Simulation summary

Q: What does DFT-r2SCAN give for Cu2ZrP2 (P-3m1) (+4.5% strain along [0001], no Poisson relaxation)?
A: The mean density of states in a window of roughly ±0.2 eV centred on E_F is 0.149 states/eV per atom, the E_strain is 21.62 meV atom⁻¹ and the σ_uniaxial (tensile > 0) is 9.526 GPa.

Q: What does DFT-r2SCAN give for Mn2OsSi (Pmmm) (biaxially strained by +2.4% in the (100) plane, cell otherwise fixed) (remark: doubtful: the run may have ended in a false, metastable or unconverged electronic or spin state)?
A: The mean density of states in a window of roughly ±0.2 eV centred on E_F is 0.783 states/eV per atom, the mean magnitude of the group velocity on the Fermi surface is 3.225 10⁵ m/s, the spin polarization near the Fermi level is -0.44 %, the maximum spin magnetic moment on a single atom is 3.245 μ_B, the E_strain is 107.9 meV atom⁻¹ and the average of the two in-plane principal stresses (tension taken as positive) is 2.319 GPa.

Q: What does DFT-r2SCAN give for HfRhPtSi (I-4m2)?
A: The mean density of states in a window of roughly ±0.2 eV centred on E_F is 0.584 states/eV per atom, the mean magnitude of the group velocity on the Fermi surface is 3.622 10⁵ m/s, the orientationally averaged unscreened plasma frequency is 4.147 eV, the direction-averaged ρλ is 13.69 10⁻¹⁶ Ω m² and the ρ × λ parallel to the c axis is 13.72 10⁻¹⁶ Ω m².

Task: estimate the DFT (LDA) result for LuPtGe3 (I4mm).
Answer: mean density of states in a window of roughly ±0.2 eV centred on E_F 0.306 states/eV per atom

Task: estimate the DFT (LDA) result for γ'-MoC (P6_3/mmc) (using the MoN cell parameters).
Answer: mean density of states in a window of roughly ±0.2 eV centred on E_F 0.330 states/eV per atom

Q: What does DFT-r2SCAN give for Zr2Zn2GaGe (P-6m2)?
A: The mean density of states in a window of roughly ±0.2 eV centred on E_F is 0.270 states/eV per atom, the orientationally averaged unscreened plasma frequency is 3.727 eV, the Drude plasma frequency for light polarized in the basal plane is 2.184 eV, the c-axis Drude plasma frequency is 5.669 eV, the direction-averaged ρλ is 22.37 10⁻¹⁶ Ω m² and the ab-plane ρ × λ is 56.05 10⁻¹⁶ Ω m².

Task: estimate the LDA+SOC result for PtCd5 (P-62m) (using the PtAg5 cell parameters).
Answer: mean density of states in a window of roughly ±0.2 eV centred on E_F 0.267 states/eV per atom

Task: estimate the DFT-PBEsol result for W2Ru3Al (P4/mmm) (using the Ti2Ru3Al cell parameters).
Answer: mean density of states in a window of roughly ±0.2 eV centred on E_F 1.032 states/eV per atom, orientationally averaged unscreened plasma frequency 5.263 eV, Drude plasma frequency for light polarized in the basal plane 6.034 eV, c-axis Drude plasma frequency 3.204 eV, direction-averaged ρλ 7.901 10⁻¹⁶ Ω m² and ab-plane ρ × λ 6.332 10⁻¹⁶ Ω m²

Q: What does BLYP give for Mg3ZrPd4 (P4/mmm)?
A: The mean density of states in a window of roughly ±0.2 eV centred on E_F is 0.537 states/eV per atom.

Q: What does DFT-PBEsol give for Hf2ZrNi (P4/mmm)?
A: The mean density of states in a window of roughly ±0.2 eV centred on E_F is 0.799 states/eV per atom, the mean magnitude of the group velocity on the Fermi surface is 3.387 10⁵ m/s, the G_VRH is 55.40 GPa, the Hill Young's modulus E_H is 145.2 GPa, the C11 is 219.8 GPa and the C12 is 74.38 GPa.

Q: What does PBEsol+SOC give for HfIr2Si2 (I4/mmm)?
A: The mean density of states in a window of roughly ±0.2 eV centred on E_F is 0.318 states/eV per atom.

Task: estimate the HISS result for TiTaGaC (P-3m1) (+1.5% biaxial strain parallel to (0001)).
Answer: mean density of states in a window of roughly ±0.2 eV centred on E_F 0.245 states/eV per atom, E_strain 8.405 meV atom⁻¹ and average of the two in-plane principal stresses (tension taken as positive) 6.169 GPa